## low quartz (silica), (0001) surface plane, 9.1 Å thick
DFT (PBE) results
EA: 4.47 eV
measured: SiO2 (amorphous): electron affinity 0.9 eV (298 K)

## orthorhombic barium zinc oxysulfide (BaZnOS) (space group Cmcm), (1 0 0) surface plane, 3.9 Å thick
revTPSS results
EA: 1.94 eV

## (0 1 0) orthorhombic HfSnO₄ surface (space group Cmmm), 6.9 Å thick
DFT (PBE) results
EA: 4.96 eV

## karrooite (magnesium dititanate) (space group Cmcm), (0 0 1) surface plane, 4.9 Å thick
DFT (PBE) results
EA: 3.17 eV

## Sc₂SeS₂, sheet
DFT (PBEsol) results
EA: 5.12 eV

## (0 1 0) orthorhombic ordered Mg₀.₅Zn₀.₅O surface (space group Pmc2₁), 11.2 Å thick
r2SCAN+rVV10 results
EA: 3.03 eV

## (0 1 0) monoclinic In₆P₃Sb₂As surface (space group Cm), 13.0 Å thick
PW91 results
EA: 4.00 eV

## Sn₃PtS₂Se₆, sheet
TPSS results
remark: doubtful
EA: 4.91 eV

## (1 0 0) tetragonal ordered Ge₀.₅Si₀.₅O₂ surface (space group P-42₁m), 6.5 Å thick
PBE0@PBE results
EA: 4.59 eV

## (11-20) rhombohedral ordered Hg₀.₅Zn₀.₅S surface (space group R3m), 4.0 Å thick
DFT (PBEsol) results
EA: 4.01 eV

## (11-20) rhombohedral PbCdSSe surface (space group R3m), 8.5 Å thick
DFT (PBE) results
EA: 3.55 eV

## rhombohedral GST124 (GeSb₂Te₄) (space group R3m), sheet, 1L nanosheet
DFT-LDA results
remark: doubtful
EA: 3.65 eV

## BaSrF4 (space group R-3m), (11-20) surface, 4.3 Å film
DFT (PBEsol) results
EA: 1.11 eV

## RbLiS (space group P4/nmm), (100) surface, 8.7 Å film
DFT (PBE) results
EA: 0.97 eV

## (1 1 0) cubic potassium fluorosilicate surface (space group Fm-3m), 11.4 Å thick
HSEsol results
EA: 0.97 eV

## (1 1 0) zinc-blende magnesium selenide surface (space group F-43m), 10.5 Å thick
PBE+D3(BJ) results
EA: 3.46 eV

## (0 1 0) orthorhombic Ge₅Si surface (space group Imm2), 12.1 Å film with H-terminated surfaces
DFT (PBE) results
EA: 3.75 eV

## monoclinic ordered Cd₀.₅Zn₀.₅Cl₂ (space group C2/m), sheet, 1L nanosheet
DFT-LDA results
EA: 4.19 eV

## HgTe (space group P3221), (10-10) surface, 5.5 Å film
r2SCAN meta-GGA results
EA: 4.11 eV
measured: HgTe (F-43m): electron affinity 5.5 eV

## (1 1 1) cubic cesium zirconium iodide surface, 6.7 Å thick
DFT (PBEsol) results
EA: 3.76 eV

## orthorhombic cesium triiodide (CsI₃) (space group Pnma), (0 0 1) surface plane, 10.1 Å thick
r2SCAN meta-GGA results
EA: 4.00 eV

## monoclinic ordered InSe₀.₇₅S₀.₂₅ (space group C2/m), sheet, N = 2 layers
HSE06@PBE results
EA: 4.40 eV

## (1 1 0) zinc-blende cadmium sulphide surface (space group F-43m), 18.7 Å thick
RPBE results
EA: 4.44 eV
measured: CdS (P63mc): electron affinity 4.5 eV (approximate value)

## (11-20) ferroelectric lithium tantalate surface (space group R3c), 5.1 Å thick
DFT (PBE) results
EA: 2.46 eV